First-principles data

Q: What does PET-MAD-S 1.6 (machine-learned potential) give for In6Ga4Al2As9N3 (P3m1, #156) (remark: doubtful: the cell and its end members may not have kept one structure)?
A: The mixing energy relative to In3Ga2AlAs6 and In3Ga2AlN6 in the P3m1 structure is 222.3 meV per atom.